Simulation summary

According to HSE06 hybrid DFT, orthorhombic TiAlRu intermetallic (Pmmm) (periodic 1/1 multilayer) has an energy of formation of -0.67 eV/atom.
At the HSE06 hybrid DFT level, tetragonal Eu4As2O (I4/mmm) shows a largest spin moment on one atom of 6.937 μB.
According to DFT (PBEsol), monoclinic magnesium hafnium niobium carbide MgHfNbC (P2/c) (periodic 2/2 multilayer) has a volume of 16.6 Å³/atom.
At the DFT (PBEsol) level, tetragonal LaCoIn2Bi intermetallic (P4/mmm) shows an elastic constant C33 of 115.7 GPa, an elastic constant C44 of 22.24 GPa, a Poisson's ratio (Hill average) of 0.333, a longitudinal speed of sound in a polycrystal of 3.517 km/s, a transverse speed of sound in a polycrystal of 1.761 km/s and an elastic Debye temperature of 201.7 K.
At the DFT-LDA level, monoclinic SnSi2Ge2C (Pm) (periodic 1/1 multilayer) (remark: doubtful: it includes the strain energy of another functional's geometry) shows an energy of formation of 0.35 eV/atom.
According to DFT (PBEsol), Sr2CeZrN4 (P2/c) (2 + 2 superlattice) has an energy of formation of -1.35 eV/atom.
According to r2SCAN meta-GGA, LiMgPdSn-type MnFeCoGa (periodic 1/1 multilayer) (remark: doubtful: two programs disagree under PBEsol) has a refractive index at 589 nm of 2.959, an extinction coefficient at 589 nm of 2.748 and an extinction coefficient at 193 nm of 1.845.
According to CAM-B3LYP, NaAgCdSeS (P3m1) (3 + 3 superlattice) has a computed band gap of 3.30 eV.